Computed values

ωB97M-V//r²SCAN+rVV10 predicts that CoCp(CO)2 adsorbed on Si(111), with one Cl on each top Si atom (coverage 0.87 per nm², intact) (remark: not checked against measurements) has an adsorption energy (negative if bound) of -0.47 eV. RPBE//rev-vdW-DF2 gives (CH3)3CNH2* on hfac-precovered Ru(0001) (1.3 hfac/nm²) (1.59 nm² cell, hfac: hexafluoroacetylacetonate) (remark: the same calculation in rev-vdW-DF2 missed its lab check on clean surfaces) an adsorption energy E_ads (negative = bound) of -0.47 eV. rev-vdW-DF2 predicts that (CH3)3CNH2 on O-precovered Mo(110) (10.7 O/nm²) (1.12 nm² cell) (remark: this method missed its lab check on clean surfaces; the layer has a lower arrangement that the search missed) has an adsorption energy E_ads (negative = bound) of -1.44 eV. rev-vdW-DF2 gives Ir(EtCp)(chd) adsorbed on Ir(100) (chd: 1,3-cyclohexadiene) (remark: this method missed its lab check; an adsorbed state has a lower form, perhaps behind a barrier) an adsorption energy E_ads (negative = bound) of -1.62 eV and a formation energy referenced to solid Ir and gas-phase CH4 and H2 of 12.57 eV. r²SCAN+rVV10 gives Sn(NMe2)4 adsorbed on fluorinated bixbyite Y2O3(111), with 3.1 bridging F per nm² (coverage 0.52 per nm², intact) (remark: not checked against measurements) an adsorption energy (negative if bound) of -2.39 eV. RPBE//rev-vdW-DF2 gives the MoO2 adsorbate on the silicon-terminated (110) face of Mo3Si already covered by 14.8 additional silicon atoms per square nanometer (1.35 nm² cell) (remark: the same calculation in rev-vdW-DF2 missed its lab check on clean surfaces; the surface itself rearranges; a ligand has nearly left the adsorbed molecule; the layer has a lower arrangement that the search missed) an adsorption energy E_ads (negative = bound) of -3.93 eV and a change in E_ads with respect to the pristine surface (positive = less strongly bound) of 0.73 eV. rev-vdW-DF2//r²SCAN+rVV10 gives GeH4 adsorbed on aminated monoclinic HfO2(001), with 3.8 bridging NH2 and 3.8 bridging OH per nm² (coverage 0.95 per nm², intact) (remark: not checked against measurements; the surface is metastable, as it has a lower form) an adsorption energy (negative if bound) of -0.26 eV. rev-vdW-DF2//r²SCAN+rVV10 gives graphite(0001) with adsorbed O2 (coverage 0.77 per nm², intact) (remark: not checked against measurements) an adsorption energy (negative if bound) of -0.12 eV. HSE06-D3//r²SCAN+rVV10 gives Zr(NMe2)4 adsorbed on bare β-Si3N4(0001) (coverage 0.67 per nm², intact) (remark: not checked against measurements; partly dissociated, with a bond stretched by over 18%; the surface is metastable, as it has a lower form) an adsorption energy (negative if bound) of -9.22 eV. optB88-vdW//rev-vdW-DF2 predicts that adsorbed WOCl4 on the Si-terminated tetragonal-phase WSi2(112) slab with a preadsorbed N(CH3)2 coverage of 3.2 nm⁻² (1.24 nm² cell) (remark: the same calculation in rev-vdW-DF2 missed its lab check on clean surfaces) has an adsorption energy E_ads (negative = bound) of -2.38 eV. optB88-vdW//rev-vdW-DF2 gives the N2H4 adsorbate on Rh(211) with an existing adlayer of 1.7 C5H4Me per nm² (1.78 nm² cell) (remark: the same calculation in rev-vdW-DF2 missed its lab check on clean surfaces; the layer has a lower arrangement that the search missed) an adsorption energy E_ads (negative = bound) of -1.50 eV. r²SCAN+rVV10 gives acetic acid adsorbed on GaN(10-10), with one OH on each top Ga and one H on each top N (coverage 1.01 per nm², intact) (remark: not checked against measurements) an adsorption energy (negative if bound) of -1.00 eV.